DFT results

Compound & Space group & Case & Method & Result \\
\hline
orthorhombic Al1 Gd1 Pd1 Zn2 & Imm2 & - & BEEF-vdW & atomic volume 19 Å³ per atom \\
triclinic Au1 Cu1 Pd1 Sn1 & P-1 & - & r2SCAN & DOS within ~0.4 eV of E_F 0.389 states/eV per atom; maximum zone-centre vibrational frequency of the computational cell 179.6 cm-1 \\
MoPt2-type VPt2 & Immm & +1% biaxial strain in the (001) plane & HSE06 & DOS within ~0.2 eV of E_F 0.498 states/eV per atom; average electron speed at the Fermi level 6.439 10⁵ m/s; ΔE vs. the undeformed cell 4.252 meV atom⁻¹; direction-averaged in-plane stress σ_ip (positive for tension) 4.700 GPa \\
trigonal Hf1 Te6 Ti1 Zr1 & P312 & - & optB88-vdW & atomic volume 31 Å³ per atom \\
rocksalt MgTe & - & ε_biax = +4.5% in the (111) plane & LAK & ΔE vs. the undeformed cell 33.26 meV atom⁻¹; direction-averaged in-plane stress σ_ip (positive for tension) 4.040 GPa \\
VPtSSe3 & Pm & - & r2SCAN & magnetization M 0.2 μB/atom \\
rhombohedral B1 Br2 O3 Rb1 Zn2 & R32 & - & PBEsol & lowest ω_opt(Γ) (< 0 if imaginary) 32.94 cm-1; average electronic part of the relative permittivity 2.716; isotropically averaged refractive index n(λ → ∞) 1.648 \\
tetragonal Cl4 Cs2 Yb1 & I4/mmm & - & rMS-RPBEl & atomic volume 39 Å³ per atom \\